Calculated properties

rVV10 run on HfZrSeTe3 (space group Cm, monoclinic), freestanding sheet, 1-layer-thick film finished: cleaving energy = 0.4 J/m²
rVV10 run on ZrTaSeTe3 (space group P3m1, trigonal), neutral Te-site vacancy (site 1 of 3), 24-atom supercell finished: D(E) averaged from about 0.4 eV below to about 0.4 eV above EF = 0.411 states/eV per atom